Calculated properties

## Hf3AlB8 [P6/mmm]
r²SCAN results
shear modulus: 167 GPa
Young's modulus: 405 GPa

## Y8As3S4 [C2/m]
linear response in r2SCAN results
electron-phonon coupling λ: 0.29

## InZr₃ [No. 194]
r²SCAN results
net magnetic moment: 0.00 μB per atom

## ZrCuTlTe₃ [No. 63]
HSE results
volume: 28.8 Å³ per atom

## HfGe [Cmcm]
r²SCAN results
net magnetic moment: 0.00 μB per atom

## HgAg₄Ge₂S₇ [No. 9]
r²SCAN results
bulk modulus: 51 GPa

## α-manganese molybdate, temperature: 300
Boltzmann equation in PET-OMat, on a structure that the potential relaxed and DFT didn't results
remark: without scattering by spins
lattice thermal conductivity along b at 300 K by the Boltzmann equation in a learned potential: 1.17 W/(m K)
lattice thermal conductivity along c at 300 K by the Boltzmann equation in a learned potential: 1.39 W/(m K)

## MgCrTiP₃O₁₂ [No. 161]
r2SCAN+U results
formation energy: -2.74 eV per atom